Simulation summary

Boltzmann equation in r²SCAN+U run on GaVO4 [Cmcm], temperature: 300 finished: κl,avg (300 K, phonon BTE, r2SCAN+U) = 12.79 W m-1 K-1, lattice thermal conductivity κl along the lowest-conductivity direction, calculated with r²SCAN+U at 300 K = 10.9 W m-1 K-1, κL,max/κL,min at 300 K from the r²SCAN+U phonon BTE = 1.41, mean fractional linewidth ⟨Γ/ω⟩ at T = 300 K from the r2SCAN+U phonon Boltzmann equation = 1.66 %, coherence fraction κC/κL at 300 K (r2SCAN+U, BTE) = 2.75 %
r²SCAN+U run on LiNi3O4 [C2/m] finished: calculated minimum direct band gap = 0.65 eV
Boltzmann equation in the hybrid HSE06 run on Sr3Ga3N5 [P-1] finished: fractional contribution of the wave-like channel to κph at T = 300 K (BTE, HSE06 force constants) = 10.00 %, maximum-to-minimum directional phonon thermal conductivity ratio at 300 K from HSE06 = 1.35, HSE06 lattice thermal conductivity along the least conductive direction at 300 K = 3.13 W m-1 K-1, mean relative phonon linewidth at 300 K (HSE06) = 2.0 %, orientationally averaged κph at T = 300 K from the BTE with HSE06 force constants = 3.53 W m-1 K-1
r²SCAN+DMFT at 600 K with no U on the anions and a fixed double counting, paramagnetic, from the conductivity under 0.5 eV run on Mn7GeN2 [P4/mmm] finished: DMFT plasma energy from the partial conductivity sum rule with a cutoff of 0.5 eV = 3.48 eV
r²SCAN+rVV10 run on Tb4GeTe3 [Cmmm] finished: density = 7.99 g/cm³, signed distance to the hull of all other phases (positive above) = 5 meV atom⁻¹, density of states at the Fermi level = 0.36 per eV per atom
r²SCAN+rVV10 run on HgZnTe2 [P-4m2], (001) surface plane finished: ionisation energy = 5.28 eV
r²SCAN, with independent particles run on Tm3Rh4Cd [R-3m] finished: imaginary part of the film's refractive index at 193 nm = 2.10, n_film(193 nm) = 1.72, film thickness required to reach an optical density of 3 at 193 nm = 51 nm
r²SCAN+U run on momoiite (Mn3V2Si3O12) finished: bulk modulus K = 162 GPa
DFT-r2SCAN run on BaHg2Bi [Fm-3m] finished: V/N = 31.3 Å³/atom
r²SCAN, at 300 K with vibrations run on HfTa3C2 [P-3m1] finished: V(300 K) from r2SCAN with phonon contributions = 14.45 Å³/atom
r²SCAN+rVV10 run on Cs2PtF6 [P-3m1] finished: bulk modulus K = 31 GPa
r²SCAN+rVV10 run on Mo3Al2GeSi3 [C2] finished: net magnetic moment μ = 0.00 μB/atom